Computed values

Compound & Space group & Case & Method & Energy of substitution [eV] \\
\hline
Zr2Pd2InSb & I-42d & Cu substituting for Pd, 1 in 8 & r²SCAN & 1.67 \\
K$_2$AuP & No. 63 & substitutional Pb on the Au site, 1 in 8 & PET-MAD-S 1.6 (machine-learned potential) & 1.55 \\
β-GaTe & - & substitutional Ir on the Te site, 1 in 16 & r2SCAN+D3(BJ) & 3.21 \\
BaCu$_2$Al$_3$ & No. 191 & substitutional Ni on the Cu site, 1 in 12 & SevenNet-0 (machine-learned potential) & -0.52 \\
Hf3Te2 & I4/mmm & Na substituting for Hf (13-fold site), 1 in 15 & HSE06+D3(BJ) & 1.77 \\
Ga$_7$PAs$_5$Sb & No. 1 & substitutional Si on the Ga site (site 3 of 7), 1 in 14 & PET-OMat-S+D3(BJ) (machine-learned potential) & 1.00 \\
orthorhombic MgSiO$_3$ perovskite & - & substitutional Fe on the Mg site, 1 in 8 & HSE & 2.92 \\
VSe & Cmcm & Na substituting for V, 1 in 16 & r²SCAN & 0.04 \\